DFT results

compound, functional, remark, thermochemical threshold energy at 0 K [eV]
gas-phase ion-pair formation e⁻ + TeH(SMe) → TeH⁻ + SMe⁺ + e⁻, B2GP-PLYP-D3(BJ)//ωB97X-D3(BJ), not checked against measurements, 9.21